Calculated properties

| formula | space group | system | method | remark | result |
|---|---|---|---|---|---|
| hafnium zirconate | Pc | Al_Hf-Sc_Hf complex, polar orthorhombic phase, Hf and Zr in alternate (001) planes, charge -1, spin 1/2, about C1 symmetry, nucleus: Zr with 7 O at 2.02 to 2.33 Å, 2.33 Å from the atom with the most spin | HSE06 | this charge is never the stable one; the isotropic part is numerically unsure by about 3 MHz; the isotropic part lacks core polarization | a_iso(⁹¹Zr) 5.10 MHz |
| hexagonal lanthanum(III) oxide | - | Sn_La defect, total magnetic moment 0 μB for q = -1 and 1 μB for q = -2, metastable configuration at q = -1 | r²SCAN | one charge is never the lowest (negative U); one charge would lose its carrier to a band; from an extrapolated curve; such barriers missed their lab check, and real ones can be far lower | classical thermal barrier for electron capture from the 1D configuration-coordinate model, starting charge state -1 0.46 eV; Marcus-theory energy barrier to electron capture, initial charge -1 0.39 eV |
| first intermediate in the aqueous cleavage of the Ge-N bond of GeF3-NHGe(OH)3 (a cluster model of the oxidised surface of a nitride of Ge) by HF | - | 3 further explicit waters, etchant at 1 mol/L, associative path; at this point: adduct | B3LYP-D4/C-PCM | - | Ge-N bond distance (bond to the leaving group) 1.815 angstrom; length of the new Ge-O bond 1.968 angstrom; new bond–leaving group bond angle 96 deg |
| reaction Al(CH3)2Cl* → Al(CH3)Cl* + CH3* on Al-terminated RuAl(100) precovered with 1.9 chd per nm² | - | 1.61 nm² cell, chd: 1,3-cyclohexadiene | harmonic transition-state theory on optB88-vdW//rev-vdW-DF2 | the same calculation in rev-vdW-DF2 missed its lab check on clean surfaces' barriers; may be too fast, as any rise to the separated fragments isn't counted | lg(k_fwd/s⁻¹) at 200 °C 4.0; lg(k_fwd/s⁻¹) at 300 °C 5.6; lg(k_fwd/s⁻¹) at 400 °C 6.8; log₁₀ of the reaction probability per gas-surface collision at 300 °C, without blocking by the layer 0.0 |
| unmodified iridium (111) | - | ordered monolayer of the carboxylic acid C12H24O2 (R-COOH → RCOO* + ½ H2, R = undecyl), 3.93 molecules/nm², 1 per cell | rev-vdW-DF2 | this kind of calculation missed its lab check; such changes were mostly too negative | work function change upon coating -1.89 eV |
| polar orthorhombic (Pca21) ZrO₂ with Zn on 6.25% of the cation sites and Mo on 6.25% of the cation sites | - | σ = 0, Zr₂₈Zn₂Mo₂O₆₄ SQS (one configuration), homogeneous P reversal through P4_2/nmc | HSE06 on r2SCAN+rVV10 geometries | the tetragonal structure is distorted | calculated bandgap (at the transition state) 3.44 eV |
| Si-O scission of Si(CH₂NH₂)(OH)₂-OSiH₃ by H2O aided by H₃PO₄ in water, modelling a low-k film or a silane-derived monolayer | - | associative pathway, 3 additional explicit waters, etchant concentration 1 mol/L | PBE0-D3(BJ)/SMD//B3LYP-D4 | this method missed its lab check | Gibbs free energy of the reactant complex relative to the separated reactants at 25 °C -41.0 kJ mol⁻¹; Gibbs free energy change at 25 °C from the separated reactants to transition state 1 (Si-O bond-forming step) 4.0 kJ mol⁻¹; Gibbs free energy of the first intermediate (adduct) relative to the separated reactants at 25 °C 1.5 kJ mol⁻¹; G_rel of the 2nd TS (H transfer, 25 °C, reference: reactants at infinite separation) 13.3 kJ mol⁻¹; G_rel of intermediate 2 (adduct, 25 °C, reference: reactants at infinite separation) 11.1 kJ mol⁻¹; relative Gibbs energy of TS3 (Si-O scission and H transfer, 25 °C, separated reactants = 0) 16.3 kJ mol⁻¹ |
| diamond-cubic germanium | Fd3̄m | S_Ge-Oᵢ complex, at the measured lattice, charge +1, spin 1/2, about C1 symmetry, nucleus: Ge with 4 Ge at 2.43 to 2.45 Å, 2.43 Å from the atom with the most spin | HSE06 | rough, as it's sensitive to the k-mesh; the isotropic part lacks core polarization | isotropic ⁷³Ge hyperfine constant -7.90 MHz; anisotropic ⁷³Ge hyperfine coupling constant b (A∥ = a + 2b) -1.52 MHz |
| amorphous SiOₓ (x = 1.5) containing one interstitial Rh atom | - | cell average, taking the minimum-energy configuration from each cell | HSE06 on r2SCAN geometries | not checked against measurements; the glass is a bond-switching model | ε(+/0) − Ev 1.87 eV; acceptor ionization energy (0/-) 2.04 eV |
| the reaction MoBr4(g) + 3 SiH3CH3(g) → MoSi2(s) + SiBr4(g) + 3 H2(g) + 3 CH4(g) | - | - | rev-vdW-DF2 | this method missed its lab check, putting depositions too far uphill | ΔEel for the reaction -4.72 eV; ΔG at 200 °C with each gas at 1 bar -5.75 eV; ΔG at 300 °C with each gas at 1 bar -5.97 eV; ΔG at 400 °C with each gas at 1 bar -6.19 eV |
| otherwise clean GaAs(110) surface | - | reaction Al(CH3)2* → AlCH3* + CH3* (decomposition of an adsorbed fragment; the group's CH3 moves to a surface Ga atom that is bonded to its site, and its Al atom bonds to a surface As atom that is two bonds from its site) at two bonded surface atoms (Ga-CH3 and As-Al(CH3)2), surface supercell of 1.35 nm² | transition-state theory on r2SCAN+rVV10 | this method missed its lab check on barriers; the surface rearranged as it relaxed | log₁₀ of the first-order rate constant for crossing the barrier from the start of the path, in s⁻¹, at 400 °C 8.3; log₁₀ of the first-order rate constant for crossing the barrier from the start of the path, in s⁻¹, at 550 °C 9.0; log₁₀ of the first-order rate constant for crossing the barrier from the start of the path, in s⁻¹, at 700 °C 9.5 |
| β-trisilicon tetranitride | - | Hf_Si-Vac_N complex, charge 0, spin 1/2, on the N site with 3 Si at a mean 1.73 Å, about Cs symmetry, nucleus: Si with 3 N at 1.72 to 1.79 Å, 2.66 Å from the atom with the most spin | PBEsol on HSE06 geometries | the isotropic part lacks core polarization | A_iso(²⁹Si) -291 MHz; anisotropic ²⁹Si hyperfine constant b (A∥ = a + 2b) -22.4 MHz |
| rutile titania | - | Al_Ti-Hᵢ complex, charge -1, spin 1/2, about C1 symmetry, nucleus: Ti with 6 O at 1.87 to 2.05 Å, 2.89 Å from the atom with the most spin | PBEsol on HSE06 geometries | hardly checked against measurements for such a metal; much of the isotropic part may be the PAW potential's error; the orbital term is left out, and may be large | ⁴⁷Ti Fermi contact term a_iso 2.74 MHz |
| diamond (carbon) | - | Co_C defect, charge -1, spin 1, about C3v symmetry, nucleus: Co with 4 C at 1.76 Å, part of the defect and with the most spin | r2SCAN on HSE06 geometries | - | Voronoi atomic spin population ρ 1.147 electrons |
| HfO₂/Si(001) | - | O atom (bonded to 3 Hf at 2.02 to 2.07 Å; 3.2 Å from the defect's centre; 3.6 Å into the amorphous HfO2 from the interface) at a Si dangling bond (backed by two Si and one O) with added NH2 (charge 0; 0.4 Å into the amorphous HfO2 from the interface) in a stack | PBEsol ΔSCF on HSE06 geometries | atoms' shifts narrowly missed their lab check; one small model of the interface | O 1s binding energy shift relative to the average inside the defect-free amorphous HfO₂ -0.41 eV; ΔE_init(O 1s) relative to the mean binding energy inside defect-free a-HfO₂ -0.43 eV; final-state relaxation component of the oxygen 1s photoemission shift from the average line inside the amorphous HfO₂ before the defect is introduced 0.02 eV |
| H at an interstitial site in amorphous In-Ga-Zn oxide (In:Ga:Zn = 1:4:1 at. ratio) | - | averaged across samples | DD-PBE0 + transition-state theory with r2SCAN prefactors | a learned potential made the glass; the activation energy is too high, to judge by measurements | log₁₀(D / cm² s⁻¹) in charge state +1 at 100 °C -19.9; log₁₀(D / cm² s⁻¹) in charge state +1 at 200 °C -16.0; log₁₀(D / cm² s⁻¹) in charge state +1 at 300 °C -13.4 |
| gaseous Sb(NMe2)3 | - | name: tris(dimethylamido)antimony | binary-encounter-Bethe (BEB) theory on G0W0 levels//ωB97X-D3(BJ) | this method missed its lab check | peak value of the total electron ionisation cross-section Q_ion 31.3 Å² |
| amorphous In-Ga-O with In:Ga = 3:1 | - | O atom (bonded to 3 In and 1 Ga; 3.21 Å from the defect) at an O vacancy (charge +2; the missing O was bonded to 3 In; nearest metals In at 2.4 Å, In at 2.6 Å, In at 2.8 Å, In at 2.8 Å and Ga at 2.9 Å) | r²SCAN | such values missed their lab check; a learned potential made the glass | oxygen-17 quadrupolar coupling C_Q -2.22 MHz; quadrupolar asymmetry parameter ηQ 0.33 |
| amorphous tin zinc oxide (Sn:Zn = 1:2 in atomic ratio) with interstitial hydrogen | - | - | HISS | a learned potential made the glass; not checked against measurements; only 6 of 18 sites gave a value; in r2SCAN it would probably ionise first at some sites | inter-site standard deviation of the lowest single-step barrier, metal-bound H to hydroxyl, charge -1 0.30 eV |
| clean (100) facet of the cubic polymorph of TaN (distorted structure) | - | Zr atom (bonded to 4 N, and to N of the surface) of intact adsorbed Zr(NEtMe)4, surface coverage 0.65 nm⁻² | PBEsol ΔSCF on r2SCAN+rVV10 geometries | not checked against measurements; the thin slab distorts; the surface is metastable, as it has a lower form; the slab is probably too thin, so it may be 0.4 eV off; less sure for a transition metal in a compound | core-level Zr 3d5/2 binding-energy shift (relative to Zr bonded to 4 N in gaseous Zr(NEtMe)4, after adding the adsorbate-free surface's work function) -1.07 eV |
| dipalladium silicide | P6̄2m | Al_Pd defect, most stable of the symmetry-inequivalent sites | r²SCAN | not checked against measurements | Al impurity formation energy, referenced to bulk Al and bulk Pd 0.49 eV |
| substitutional bismuth on an zirconium site in a-Zr₄₁Si₁₁N₄₈ | - | site-averaged | r²SCAN | a learned potential made the glass | Bader partial charge of bismuth 0.80 e; volume of the Bader basin of Bi 23.8 Å³; local magnetic moment of Bi 0 Bohr magnetons; nearest-neighbour distance from Bi 2.37 angstrom |
| wurtzite gallium(III) nitride | P6₃mc | Rhᵢ defect, defect charge of -1 | r²SCAN | such values missed their lab check | initial-state N 1s core-level binding-energy shift relative to the perfect crystal (single atom 2.1 Å from the defect center, lower value of the 2 inequivalent sites at that distance) -1.20 eV; initial-state N 1s core-level shift (CLS, binding-energy scale) from pristine bulk for one atom in the shell 2.1 Å from the defect center, higher in value of the shell's 2 site classes -1.14 eV; initial-state N 1s core-level binding energy shift relative to the pristine crystal for an atom 2.4 Å from the defect center -0.54 eV; initial-state N 1s core-level binding energy shift relative to the pristine crystal for an atom 2.9 Å from the defect center -0.53 eV; N 1s BE(defective) − BE(pristine), initial state only, 2-atom mean for the lower-valued of 2 kinds of site at 3.3 Å from the defect centre -0.55 eV; initial-state N 1s core-level shift (CLS, binding-energy scale) from pristine bulk for one atom in the shell 3.3 Å from the defect center, higher in value of the shell's 2 site classes -0.20 eV |
| hydroxylated wurtzite ZnO(0001), with 5.6 bridging OH per nm² | - | surface O atom (bonded to H and Zn, and to Al of the adsorbate; donating an H bond to O; 0.6 Å above the adsorbate-free surface's top heavy atom; one of 2 alike) beside reacted AlCl3 (split into AlCl2 (on O and Zn) and Cl (on Zn)), coverage 0.92 per nm² | HSE06 ΔSCF on r2SCAN+rVV10 geometries | its lab check passed, but had no case like this; the slab has an unscreened polarization field; the slab's own field lowers the top's lines by roughly 0.2 eV against the substrate's; other products may be lower | BE(O 1s) relative to E_vac of the surface prior to adsorption (single-line experimental calibration) 534.89 eV; O 1s CLS relative to the substrate component 1.78 eV |
| Cu(111) (clean surface) | - | surface Cu atom (bonded to 9 Cu, and to F of the adsorbate; 0.1 Å above the adsorbate-free surface's top heavy atom; one of 7 alike) beside the adsorbed product of the step MoF6 → MoF5* + F*, surface coverage 1.14 nm⁻² | r2SCAN on r2SCAN+rVV10 geometries | may be in another magnetic state; the product may have lower forms | ground-state QTAIM charge of Cu 0.20 e; Cu Bader charge (core-hole state, incl. hole charge) 0.70 e; CLS_max − CLS_min for Cu 2p3/2 over like atoms (initial state) 0.39 eV |
| the reaction NH3* → NH2* + H* on Al-terminated D023-ZrAl3(110) | - | - | rev-vdW-DF2 | - | TS N···H distance (bond cleavage) 1.55 angstrom; magnitude of the TS imaginary frequency with the slab atoms held fixed 1023 cm-1; net atomic Bader charges summed over the adsorbate in the transition state -0.99 e; ΔZPE‡ (forward) -0.25 eV |
| a shorted capacitor of wurtzite Al0.67Sc0.33N (0001) between Nb(111) electrodes | - | 8 cation planes thick, ordered alloy with zigzag chains of the rarer cation, bcc Nb strained to fit the film, abrupt single-domain model, at the interface that the polarization points away from | r2SCAN+rVV10 | not checked against measurements; the electrode is strained by up to 5.3% | out-of-plane separation Δz between the film's outermost cations and the electrode's terminating plane 2.32 angstrom; Δz_buckling (first electrode layer) 0.10 angstrom; areal Bader charge density of the nearer half of the electrode 4.01 e/nm²; average Bader charge per N atom in the film's outermost N layer -2.10 e; greatest out-of-plane protrusion of the film's N atoms past its interfacial cation layer 0.74 angstrom |
| bare, unpassivated (111) Cu₂O | - | Cl atom (bonded to Cu of the surface) of reacted SiHCl3 (split into Cl2HSi (on Cu and O) and Cl (on Cu)), surface coverage 0.81 nm⁻² | HSE06 ΔSCF on r2SCAN+rVV10 geometries | its lab check passed, but had no case like this; another termination may be more stable; the surface is metastable, as it has a lower form; includes a rearrangement of the slab; other products may be lower | BE(Cl 2p3/2) relative to E_vac of the surface prior to adsorption (single-line experimental calibration) 203.10 eV |
| AlN(101̄0) slab with a single H adsorbed on every top-layer N and a single OH on every top-layer Al | - | band of the O-H stretch of weakly hydrogen-bonded OH bonded to Al (3 modes per cell) at the reacting site before the step O-H* + SiMe3(NMe2) → O-SiMe3* + HNMe2, simulation cell of 0.9 nm² | PBEsol | not checked against measurements | infrared band strength per cell for out-of-plane polarisation 37 km/mol |
| a-In₂O₃ | - | In atom (bonded to 4 O; 2.02 Å from the defect) at an O vacancy (charge 0; the missing O was bonded to 3 In; nearest metals In at 1.9 Å, In at 2.0 Å, In at 2.3 Å, In at 2.5 Å and In at 3.4 Å) | LAK on r2SCAN geometries | such values missed their lab check, which had only other elements; a learned potential made the glass; it may ionize in a larger cell; includes a lasting rearrangement of the glass | C_Q(¹¹⁵In) -178 MHz |
| alpha-aluminium oxide | R3̄c | Feᵢ defect, total magnetic moment 2 μB for q = +2 and 3 μB for q = +1, metastable configuration at q = +2 | r²SCAN | a lower electronic state was found; such values missed their lab check | emission linewidth at 0 K for electron capture by the +2 charge state 0.82 eV; 0 K emission peak width (FWHM) for capture of a VBM hole by the +1 charge state 0.78 eV |
| rutile stannic oxide | P4₂/mnm | Ga_Sn defect, total magnetic moment 2 μB for q = +1 and 1 μB for q = 0, metastable configuration at q = 0 | DD-r2SCAN + one-dimensional multiphonon theory with HSE06 coupling | from an extrapolated curve; other routes probably dominate; such values missed their lab check badly, and real capture can be far faster | σn (direct multiphonon, 300 K, q = +1) 1.6e-23 cm² |